DFT results

Task: estimate the DFT-r2SCAN result for Ba(BrO₃)₂ (C2/c) (300 K).
Answer: frequency at which the normalised accumulated lattice thermal conductivity for 100 nm crystallites reaches 50% 39 cm⁻¹ and frequency at which the normalised accumulated lattice thermal conductivity for 100 nm crystallites reaches 90% 129 cm⁻¹

Task: estimate the r2SCAN+U result for the barium iron niobium oxide Ba₂FeNbO₆ (Fm3̄m) (300 K).
Answer: frequency at which the normalised accumulated lattice thermal conductivity for 100 nm crystallites reaches 50% 148 cm⁻¹ and frequency at which the normalised accumulated lattice thermal conductivity for 100 nm crystallites reaches 90% 307 cm⁻¹

Q: What does DFT-r2SCAN give for the calcium aluminum sulfide CaAl₂S₄ (Cccm) (600 K)?
A: The frequency at which the normalised accumulated lattice thermal conductivity for 100 nm crystallites reaches 50% is 104 cm⁻¹ and the frequency at which the normalised accumulated lattice thermal conductivity for 100 nm crystallites reaches 90% is 371 cm⁻¹.

Q: What does r2SCAN+rVV10 give for the magnesium zinc selenide MgZnSe₂ (Pmn2₁) (300 K)?
A: The frequency at which the normalised accumulated lattice thermal conductivity for 100 nm crystallites reaches 50% is 64 cm⁻¹ and the frequency at which the normalised accumulated lattice thermal conductivity for 100 nm crystallites reaches 90% is 116 cm⁻¹.

Q: What does DFT-r2SCAN give for BaMg₃(P₂O₇)₂ (P2₁/c) (600 K)?
A: The frequency at which the normalised accumulated lattice thermal conductivity for 100 nm crystallites reaches 50% is 64 cm⁻¹ and the frequency at which the normalised accumulated lattice thermal conductivity for 100 nm crystallites reaches 90% is 310 cm⁻¹.

Q: What does DFT-r2SCAN give for NaGeTaO₅ (C2/c) (300 K)?
A: The frequency at which the normalised accumulated lattice thermal conductivity for 100 nm crystallites reaches 50% is 78 cm⁻¹ and the frequency at which the normalised accumulated lattice thermal conductivity for 100 nm crystallites reaches 90% is 509 cm⁻¹.

Task: estimate the DFT-r2SCAN result for the lanthanum indium gallium oxide La₃In₂Ga₃O₁₂ (Ia3̄d) (600 K).
Answer: frequency at which the normalised accumulated lattice thermal conductivity for 100 nm crystallites reaches 50% 51 cm⁻¹ and frequency at which the normalised accumulated lattice thermal conductivity for 100 nm crystallites reaches 90% 155 cm⁻¹

Q: What does DFT-r2SCAN give for Tb₂Te₄O₁₁ (C2/c) (300 K)?
A: The frequency at which the normalised accumulated lattice thermal conductivity for 100 nm crystallites reaches 50% is 49 cm⁻¹ and the frequency at which the normalised accumulated lattice thermal conductivity for 100 nm crystallites reaches 90% is 187 cm⁻¹.

Q: What does DFT-r2SCAN give for Mg₇SiN₆ (Ibam) (600 K)?
A: The frequency at which the normalised accumulated lattice thermal conductivity for 100 nm crystallites reaches 50% is 101 cm⁻¹ and the frequency at which the normalised accumulated lattice thermal conductivity for 100 nm crystallites reaches 90% is 327 cm⁻¹.

Q: What does DFT-r2SCAN give for Na2ZnPt2O6 (C2/m) (at 300 K)?
A: The frequency at which the normalised accumulated lattice thermal conductivity for 100 nm crystallites reaches 50% is 87 cm⁻¹ and the frequency at which the normalised accumulated lattice thermal conductivity for 100 nm crystallites reaches 90% is 190 cm⁻¹.

Task: estimate the DFT-r2SCAN result for the calcium gallium arsenide Ca₃GaAs₃ (Pnma) (600 K).
Answer: frequency at which the normalised accumulated lattice thermal conductivity for 100 nm crystallites reaches 50% 56 cm⁻¹ and frequency at which the normalised accumulated lattice thermal conductivity for 100 nm crystallites reaches 90% 131 cm⁻¹

Task: estimate the DFT-r2SCAN result for La₂CuZnAs₂O₂ (P4̄m2) (600 K).
Answer: frequency at which the normalised accumulated lattice thermal conductivity for 100 nm crystallites reaches 50% 78 cm⁻¹ and frequency at which the normalised accumulated lattice thermal conductivity for 100 nm crystallites reaches 90% 391 cm⁻¹